Computed values

crystal  space group  case  method  remark  result
Au$_6$Mg$_2$Pd  C2/m  -  HSE06  doubtful: it includes the strain energy of another functional's geometry  formation energy -0.42 eV per atom
BrHHfS  R3m  two-dimensional crystal, 2 layers  PBEsol  doubtful  ionization energy 6.61 eV